GeSiN$_{2}$O [P2$_{1}$], -0.75% (010) biaxial strain; HSE06@PBE; theoretical band gap: 5.44 eV
Fe$_{2}$PBr [R3m]; DFT-PBE; total magnetic moment per atom: 0.81 μ_B/atom
Hg$_{3}$S$_{2}$Se [Imm2]; PET-OMat-S (machine-learned potential); enthalpy of formation: -0.14 eV/atom
Au$_{2}$PdIn [P4/mmm], -3% (001) biaxial strain; DFT-PBEsol; unit-cell parameter a: 3.951 Å; unit-cell edge length c: 4.322 Å; calculated density: 15.14 g/cm³; mean nearest-neighbor separation: 2.793 Å; minimum first-shell distance around In: 2.793 Å; distance from In to its farthest first-shell neighbor: 2.928 Å
Si2GeSn [P-4m2], -0.75% biaxial strain in the (001) plane; GFN1-xTB (tight binding); E$_{strained}$ − E$_{unstrained}$: 0.824 meV atom⁻¹; average of the two in-plane principal stresses (tension taken as positive): -0.663 GPa
Mn$_{3}$SSe$_{2}$ [C2/m], +3% (010) biaxial strain; DFT-PBEsol; unit-cell parameter a: 6.545 Å; unit cell dimension b: 10.86 Å; unit-cell edge length c: 3.776 Å; calculated density: 5.355 g/cm³; mean nearest-neighbor separation: 2.576 Å; minimum first-shell distance around S: 2.521 Å
ordered W$_{0.5}$Mo$_{0.5}$N [Pmm2], -2% strain applied along the [100] axis; DFT-r2SCAN; V/N: 10.1 Å³ per atom
InS [R3m]; optB88-vdW; bulk modulus B$_{0}$: 30 GPa
CoCu [P$\bar{6}$m2]; WC (remark: doubtful); total magnetic moment per atom: 0.81 μ_B/atom
Ga$_{6}$N$_{5}$P [Cm], uniaxial [010] strain of +4.5%, laterally clamped; MACE-MPA-0 (machine-learned potential); E$_{strained}$ − E$_{unstrained}$: 15.77 meV atom⁻¹; applied uniaxial stress (σ > 0 for tension): 8.180 GPa
ordered In$_{0.5}$Ga$_{0.5}$S [P$\bar{3}$m1]; DFT (LDA) (remark: doubtful: it includes the strain energy of another functional's geometry); enthalpy of formation: -0.63 eV/atom
ScSr$_{2}$VO$_{6}$ [P4/mmm], external pressure of 4 GPa; DFT-PBE; V/N: 12.4 Å³ per atom